First-principles data

* InGaZnO4 in a low-density amorphous state at 4.75 g/cm³, O atom (bonded to 3 In and 1 Ga; 3.38 Å from the defect) at an O vacancy holding one H (charge +1; as H on metal; the missing O was bonded to 2 In and 1 Zn; nearest metals In at 1.7 Å, In at 2.4 Å, Ga at 3.1 Å, Zn at 3.3 Å and In at 3.6 Å): LAK on r2SCAN geometries (remark: such values missed their lab check; a learned potential made the glass) ¹⁷O quadrupole coupling constant (C_Q) 2.44 MHz